{"compound": "Sr4SnTe5", "space_group": "I4", "method": "r2SCAN+rVV10", "mean phonon frequency (Sr) [cm-1]": 107, "mean phonon frequency (Sn) [cm-1]": 72, "mean phonon frequency (Te) [cm-1]": 88}
{"compound": "TbWB4", "space_group": "Pbam", "method": "r²SCAN", "mean phonon frequency (Tb) [cm-1]": 145, "mean phonon frequency (W) [cm-1]": 184, "mean phonon frequency (B) [cm-1]": 613}
{"compound": "RbGaPH", "space_group": "P3m1", "method": "r²SCAN", "mean phonon frequency (Rb) [cm-1]": 74, "mean phonon frequency (Ga) [cm-1]": 164, "mean phonon frequency (P) [cm-1]": 264, "mean phonon frequency (H) [cm-1]": 1045}
{"compound": "ordered Cd0.25Zn0.75Se", "space_group": "P-43m", "method": "r²SCAN", "mean phonon frequency (Cd) [cm-1]": 106, "mean phonon frequency (Zn) [cm-1]": 141, "mean phonon frequency (Se) [cm-1]": 157}
{"compound": "Co2(TeO3)Cl2", "space_group": "P21/m", "method": "r2SCAN+U+rVV10", "mean phonon frequency (Co) [cm-1]": 190, "mean phonon frequency (Te) [cm-1]": 183, "mean phonon frequency (Cl) [cm-1]": 169, "mean phonon frequency (O) [cm-1]": 438}
{"compound": "Y2B3C2", "space_group": "Cmmm", "method": "r²SCAN", "mean phonon frequency (Y) [cm-1]": 176, "mean phonon frequency (B) [cm-1]": 577, "mean phonon frequency (C) [cm-1]": 639}
{"compound": "Na3TaF8", "space_group": "C2/c", "method": "r²SCAN", "mean phonon frequency (Na) [cm-1]": 186, "mean phonon frequency (Ta) [cm-1]": 196, "mean phonon frequency (F) [cm-1]": 323}
{"compound": "SrY2O4", "space_group": "Cmcm", "method": "r²SCAN", "mean phonon frequency (Sr) [cm-1]": 141, "mean phonon frequency (Y) [cm-1]": 194, "mean phonon frequency (O) [cm-1]": 371}
{"compound": "HgAsP", "space_group": "P3m1", "method": "r2SCAN+rVV10", "mean phonon frequency (Hg) [cm-1]": 27, "mean phonon frequency (As) [cm-1]": 160, "mean phonon frequency (P) [cm-1]": 282}
{"compound": "LaSn", "space_group": "Cmcm", "method": "r²SCAN", "mean phonon frequency (La) [cm-1]": 97, "mean phonon frequency (Sn) [cm-1]": 100}
{"compound": "RbGaH2", "space_group": "Pnma", "method": "r²SCAN", "mean phonon frequency (Rb) [cm-1]": 70, "mean phonon frequency (Ga) [cm-1]": 151, "mean phonon frequency (H) [cm-1]": 915}
{"compound": "Hf(P2S6)2", "space_group": "I41/a", "method": "r²SCAN", "mean phonon frequency (Hf) [cm-1]": 111, "mean phonon frequency (P) [cm-1]": 399, "mean phonon frequency (S) [cm-1]": 247}
{"compound": "CrTaO4", "space_group": "I4_1md", "method": "r2SCAN+U", "mean phonon frequency (Cr) [cm-1]": 310, "mean phonon frequency (Ta) [cm-1]": 171, "mean phonon frequency (O) [cm-1]": 475}
{"compound": "PbIBr", "space_group": "Pnma", "method": "r2SCAN+rVV10", "mean phonon frequency (Pb) [cm-1]": 52, "mean phonon frequency (I) [cm-1]": 71, "mean phonon frequency (Br) [cm-1]": 100}
{"compound": "Lu2CdSe4", "space_group": "Fd-3m", "method": "r2SCAN+rVV10", "mean phonon frequency (Lu) [cm-1]": 100, "mean phonon frequency (Cd) [cm-1]": 101, "mean phonon frequency (Se) [cm-1]": 146}
{"compound": "ordered Na0.5Li0.5PbBr3", "space_group": "R3", "method": "r2SCAN+rVV10", "mean phonon frequency (Na) [cm-1]": 159, "mean phonon frequency (Li) [cm-1]": 205, "mean phonon frequency (Pb) [cm-1]": 60, "mean phonon frequency (Br) [cm-1]": 86}
{"compound": "Fe2In2O7", "space_group": "Fd-3m", "method": "r2SCAN+U", "mean phonon frequency (Fe) [cm-1]": 283, "mean phonon frequency (In) [cm-1]": 135, "mean phonon frequency (O) [cm-1]": 368}
{"compound": "AgCoF5", "space_group": "C2/c", "method": "r2SCAN+U", "mean phonon frequency (Ag) [cm-1]": 148, "mean phonon frequency (Co) [cm-1]": 282, "mean phonon frequency (F) [cm-1]": 279}
{"compound": "CrSiF6", "space_group": "P-1", "method": "r2SCAN+U", "mean phonon frequency (Cr) [cm-1]": 230, "mean phonon frequency (Si) [cm-1]": 561, "mean phonon frequency (F) [cm-1]": 358}
{"compound": "NiCoP2O7", "space_group": "C2", "method": "r2SCAN+U", "mean phonon frequency (Ni) [cm-1]": 203, "mean phonon frequency (Co) [cm-1]": 179, "mean phonon frequency (P) [cm-1]": 647, "mean phonon frequency (O) [cm-1]": 524}
{"compound": "BaGaTeO6", "space_group": "P-31c", "method": "r²SCAN", "mean phonon frequency (Ba) [cm-1]": 87, "mean phonon frequency (Ga) [cm-1]": 187, "mean phonon frequency (Te) [cm-1]": 197, "mean phonon frequency (O) [cm-1]": 413}
{"compound": "Ag2CdSiSe2S2", "space_group": "Fmm2", "method": "r²SCAN", "mean phonon frequency (Ag) [cm-1]": 69, "mean phonon frequency (Cd) [cm-1]": 91, "mean phonon frequency (Si) [cm-1]": 363, "mean phonon frequency (Se) [cm-1]": 151, "mean phonon frequency (S) [cm-1]": 255}
{"compound": "RuSi2", "space_group": "Cmce", "method": "r²SCAN", "mean phonon frequency (Ru) [cm-1]": 220, "mean phonon frequency (Si) [cm-1]": 343}
{"compound": "SrZnMn(PO4)2", "space_group": "P-1", "method": "r2SCAN+U", "mean phonon frequency (Sr) [cm-1]": 123, "mean phonon frequency (Zn) [cm-1]": 177, "mean phonon frequency (Mn) [cm-1]": 193, "mean phonon frequency (P) [cm-1]": 636, "mean phonon frequency (O) [cm-1]": 501}